First-principles data

Calculations on the reaction Ru(tmm)(CO)3 → Ru(tmm)(CO)2* + CO* (Ru(tmm)(CO)3 = tricarbonyl(trimethylenemethane)ruthenium) at a full inhibitor layer of 2,2,6,6-tetramethyl-3,5-heptanedione (enol) (bound by Hthd → C11H19O2* + ½ H2; 1.7 per nm²) on clean TiN (100) facet (1.78 nm² periodic slab model) with r2SCAN+rVV10 (remark: not checked against measurements; from a constrained structure, not a true saddle) yield a TS energy relative to separated reactants of 0.28 eV, a barrier height measured from the adsorbed state of 0.79 eV and an increase in TS energy caused by the inhibitor, relative to the uninhibited surface, each at its best site of 1.05 eV.
With transition-state theory on rev-vdW-DF2//r2SCAN+rVV10, we obtain for the reaction [C4H10O3P]H* + HfI4 → [C4H10O3P]HfI3* + HI at a full inhibitor layer of butylphosphonic acid (bound by BuPO3H2 + OH* → PC4H10O3* + H2O; 3.3 per nm²) on amorphous HfO$_{2}$ surface bearing 6.7 OH groups per nm² (in-plane cell area 1.19 nm², pressure of the gas 10 Pa) (remark: not checked against measurements; one patch of a glass that a learned potential made; with estimated vibrations) a lg(k$_{des}$/s⁻¹) for gaseous product desorption, T = 250 °C of 10.7.